First-principles data

r2SCAN run on Cu2CdSiS4 (space group I-42m) finished: ΔHf = -0.66 eV atom⁻¹
HSE06 run on MgBe2Te3(010) (space group Cc), 18.9 Å thick film finished: theoretical direct gap Eg,dir = 2.884 eV
r2SCAN run on Hf2Rh2In (space group P4/mbm), (100) surface, 11.3 Å film finished: mean NN distance = 2.713 Å, extent of the slab's atomic coordinates along the surface normal = 9.629 Å, closest atom–atom distance = 2.603 Å
HSE06 run on HfCo2B2(100) (space group I4/mmm), 6.8 Å thick film (remark: doubtful: it includes the strain energy of another functional's geometry) finished: surface energy = 3.53 J/m^2
TASK run on KIrSe2 (space group R-3m), (11-20) surface, 11.6 Å film finished: conduction band minimum below the vacuum level = 2.51 eV
PBEsol run on TaW2MoP4 (space group P-6m2), P-site Cl (next to 3 Ta and 3 W), substitution level 1/16 finished: density of states N(E) averaged over approximately EF ± 0.4 eV = 0.450 states/eV per atom
HISS run on CdAlSbS(11-20) (space group R3m), 4.3 Å thick film finished: theoretical band gap = 3.12 eV
PET-OMAD-S (machine-learned potential) run on Pt2AgGa2 (space group P4/mbm), neutral Pt vacancy, 30-atom supercell, referenced to the pure elements finished: defect formation enthalpy ΔHf = 1.39 eV
HSE06 run on CrBr2 (space group P42/mnm), (001) surface, 9.4 Å film finished: net spin moment = 1.33 Bohr magnetons per atom
r2SCAN run on calcium oxide (space group P6_3/mmc), O-site P, substitution level 1/16 finished: unit-cell edge length a = 4.049 Å, c = 4.831 Å, average nearest-neighbor distance at the 5-coordinate dopant site = 2.601 Å, per-atom volume change ΔV/V0 = 4.785 %
r2SCAN run on discandium carbide (space group R-3m) finished: density of states N(E) averaged over approximately EF ± 0.2 eV = 0.636 states/eV per atom, mean carrier speed at the Fermi energy = 1.870 10⁵ m/s
PBEsol+DMFT run on Cr2Ti4TaNbN8 (space group C2/m) finished: largest persistent d-electron local moment in the paramagnet = 1.733 μB, largest unscreened (instantaneous) d-shell local moment = 2.357 μB
PET-OMat-S (machine-learned potential) run on NiAuIn4 (space group P4/mmm) finished: min. optical phonon freq. at Γ (imag. as negative) = 68.76 1/cm
PBEsol run on stannite-type Cu2HgSiTe4, Hg-site Re, substitution level 1/5 (remark: doubtful: the moment doesn't fit the electron count, so bands are partly filled on this k-mesh) finished: total spin magnetic moment of the cell = 0.559 μB, largest single-site spin moment (m_max) = 0.200 μB
WC run on Cd6S4TeSe (space group C2) (remark: doubtful: it includes the strain energy of another functional's geometry) finished: mixing enthalpy with respect to C2/c Cd3S2Se and C2/c Cd3S2Te = 2.377 meV/atom
r2SCAN run on orthorhombic perovskite sodium iron trifluoride(100), 8.5 Å thick film finished: net spin moment = 0.80 Bohr magnetons per atom
HSEsol run on CdZn4Se4Te (space group Imm2) finished: average electron effective mass = 0.11 mₑ
MACE-MPA-0+D3(BJ) (machine-learned potential) run on Y2SSe2 (space group R3m) finished: volume per atom = 26.6 Å³/atom
HSE06 run on ScPtAu (space group I4mm) (remark: doubtful: differences from other cells or methods may come from unequal k-meshes, smearings or other settings) finished: density of states N(E) averaged over approximately EF ± 0.4 eV = 0.394 states/eV per atom
r2SCAN run on MoRh6Ga (space group P4/mmm) finished: unit-cell edge length a = 5.404 Å, c = 3.805 Å, D_calc = 11.71 g/cm³, mean NN distance = 2.682 Å, average distance d_avg from Rh to the 12 nearest atoms = 2.698 Å
r2SCAN run on akimotoite (magnesium metasilicate) (space group R-3), Mg-site Hf, substitution level 1/14 finished: total spin magnetic moment of the cell = 2 μB
r2SCAN+SOC run on Ce2Pd2Pb(100) (space group P4/mbm), 11.7 Å thick film finished: density of states N(E) averaged over approximately EF ± 0.2 eV = 3.370 states/eV per atom
HSE06 run on AlGeP (space group P3m1), Ge-site Sn (next to 1 Al and 3 Ge), substitution level 1/8 (remark: doubtful: it includes the strain energy of another functional's geometry) finished: substitution energy E_sub = 0.59 eV
r2SCAN+SOC run on Pd12AgSn3 (space group P4/mmm), Sn-site Cd (site 1 of 2), substitution level 1/6 finished: density of states N(E) averaged over approximately EF ± 0.4 eV = 0.697 states/eV per atom